PBEsol+DMFT gives MoHfCN [No. 31] a largest lasting moment of a d shell in the paramagnet of 0.235 μB, a largest instantaneous moment of a d shell of 1.754 μB and a mass enhancement of the quasiparticles of 1.185.
DFT (LDA) gives RuMnTa2 [No. 225] a density of states within about 0.2 eV of the Fermi level of 0.982 states/eV per atom and a mean Fermi velocity of 3.062 10⁵ m/s.
TASK gives Zn3BeS4 [No. 115] a theoretical band gap of 4.4 eV.
DFT (LDA) predicts that CaF2 [Fm-3m] (+2% biaxial strain in the (110) plane) has a theoretical smallest direct gap of 7.072 eV. When unstrained CaF2 (fluorite, Fm-3m) is measured, the smallest direct gap is 11.7 eV (single crystal, Γ15-Γ1 interband transition, above exciton peak, reflection spectra).
DFT (r2SCAN) gives MoZrGe4 [No. 65] a density of 7.992 g/cm³, a mean distance to the nearest neighbour of 2.786 Å, a lattice constant a of 4.834 Å, a lattice constant b of 8.542 Å, a lattice constant c of 4.807 Å and a mean distance from the Zr site to its 10 nearest neighbours of 2.806 Å.
DFT (PBEsol) predicts that Al2InN3 [No. 156] (+1.5% uniaxial strain along [0001]) has a volume of 12 Å³ per atom.
hybrid DFT (HSE06) gives Mo3NbHf [No. 160] a density of states within about 0.2 eV of the Fermi level of 0.497 states/eV per atom.
DFT (r2SCAN) gives RuTi2 [I4/mmm] a density of states within about 0.2 eV of the Fermi level of 0.973 states/eV per atom, a mean Fermi velocity of 3.041 10⁵ m/s, a shear modulus (Hill average) of 87.94 GPa, a Young's modulus (Hill average) of 225.9 GPa, an elastic constant C11 of 348.2 GPa and an elastic constant C12 of 88.95 GPa.
AM05 predicts that Zn2HgCdTe2Se2 [No. 3] has a volume of 28 Å³ per atom.
r2SCAN+rVV10 gives Pb3TeSe8 [No. 166] a density of 7.121 g/cm³, a mean distance to the nearest neighbour of 2.810 Å, a lattice constant a of 7.939 Å, a lattice constant c of 17.70 Å and a mean distance from the Pb site to its 6 nearest neighbours of 2.860 Å.
PET-OMAD-S (machine-learned potential) gives Ga2AgZr [No. 123] (at 4.5 GPa) a lowest optical phonon at the zone centre (negative if imaginary) of 91.22 cm⁻¹.
B3PW91 gives ZnHg3CdSe5 [No. 44] (at 4 GPa) a theoretical band gap of 0.9 eV.
PET-OMat-S (machine-learned potential) gives ZnAg2SiTe4 [No. 82] a volume of 31 Å³ per atom.
LDA+U gives TiCaLi2O4 [No. 121] a mean electron mass of 2.05 electron masses.
CHGNet 0.3.0 (machine-learned potential) gives NaOsO3 [R-3c] a lowest optical phonon at the zone centre (negative if imaginary) of 50.53 cm⁻¹.
DFT (PBEsol) gives AlGaBa2 [No. 160] (+3% biaxial strain in the (0001) plane) (remark: without LO-TO splitting) a top optical phonon of 273 cm⁻¹.
DFT (r2SCAN) predicts that CdRbP [No. 129] (remark: doubtful) has a mean electron mass of 0.19 electron masses.
hybrid DFT (HSE06) predicts that BSi2P [No. 122] has a mean electron mass of 0.29 electron masses.
DFT (PBEsol) gives Mn2CaP2 [No. 164] a density of states within about 0.2 eV of the Fermi level of 0.666 states/eV per atom, a spin polarisation near the Fermi level of 13.18 % and a largest spin moment on one atom of 1.656 μB.
AM05 predicts that In5Sb3Te3 [No. 25] has a theoretical band gap of 0.0 eV.
RPA@r2SCAN predicts that Ni3Cd2Si [No. 166] has an energy of formation of -0.2 eV per atom.
vdW-DF-C09 predicts that MgYNi2Si2 [P-3m1] (remark: doubtful: it includes the strain energy of another functional's geometry) has an energy of formation of -0.7 eV per atom.
DFT (PBEsol) predicts that In3Ir2Ti3 [No. 189] has an elastic constant C33 of 263.9 GPa, an elastic constant C44 of 76.30 GPa, a Poisson's ratio (Hill average) of 0.289, a longitudinal speed of sound in a polycrystal of 4.910 km/s, a transverse speed of sound in a polycrystal of 2.674 km/s and an elastic Debye temperature of 343.4 K.
r2SCAN+rVV10 gives Zn2NiCo [No. 123] an energy of formation of -0.1 eV per atom.